Electrons as charge carriers in rhombohedral KLi₆BiO₆ [R3̄m] was studied in HSE06 + spin-orbit coupling, where its S (300 K, doping 1e+18 cm⁻³) equals -411 uV/K, its S (300 K, doping 1e+19 cm⁻³) equals -220 uV/K and its S (300 K, doping 1e+20 cm⁻³) equals -73 uV/K.